Calculated properties

r²SCAN predicts that InAl2N3 (Imm2, #44) ((010) biaxial strain, ε = +1%) has a computed energy band gap of 2.17 eV. HSE06 gives SrZn2F6 (P-31m, #162) (uniaxial ε_[1-100] = +2%, ε_⊥ = 0) a computed energy band gap of 7.06 eV. rev-vdW-DF2 gives LaPtGe2Sn (I4mm, #107) a computed energy band gap of 0.00 eV. HISS predicts that LuOsH6 (R-3m, #166) has a computed energy band gap of 0.00 eV. HSE06 gives MoNi3Zn2 (P4/mmm, #123) a computed energy band gap of 0.00 eV. mBEEF gives Cu4SiGeSe6 (Cm, #8) a computed energy band gap of 0.00 eV. HSE06 gives TiIrPtAu (Pmmm, #47) (keeping the TiIrPtNi lattice) a computed energy band gap of 0.00 eV. HSE06 gives GaO (F-43m) a computed energy band gap of 0.00 eV.